DFT results

We ran r2SCAN meta-GGA on matlockite-type ClFSr [P4/nmm, No. 129] and found that its hole mass (in the ab plane) is 5.0 m_e and its hole mass (along c) is 7.7 m_e.

When C₃₄H₂₈N₆O₂ [P-1, No. 2] is calculated with r2SCAN+rVV10, the hole mass (at 10° from [01−1]) is 1.9 m_e, the hole mass (at 9° from [011]) is 6.0 m_e and the hole mass (at 4° from the normal to the bc plane) is 25 m_e.

We ran r2SCAN meta-GGA on CsRb2MgF5 [Immm] and found that its hole mass (along a) is 5.7 m_e, its hole mass (along b) is 10 m_e and its hole mass (along c) is 42 m_e.

When BaCm(CO3)2F [R-3m] is calculated with r2SCAN meta-GGA, the hole mass (in the ab plane) is 1.7 m_e.

We ran r2SCAN+rVV10 on Cs2CeU2Se6 [C2/m] and found that its hole mass (along b) is 2.5 m_e and its hole mass (along a) is 7.0 m_e.

When La2ThS5 [Pnma] is calculated with r2SCAN meta-GGA, the hole mass (along c) is 0.74 m_e, the hole mass (along a) is 0.87 m_e and the hole mass (along b) is 1.0 m_e.

We ran r2SCAN+rVV10 on C11H18Cl2N4OZn [P-1] and found that its hole mass (at 9° from [1−10]) is 9.1 m_e and its hole mass (at 15° from [110]) is 20 m_e.

When IrV2S6 [P-1] is calculated with r2SCAN+rVV10, the hole mass (at 18° from [1−10]) is 2.0 m_e, the hole mass (at 15° from [11−1]) is 5.2 m_e and the hole mass (at 13° from [101]) is 6.2 m_e.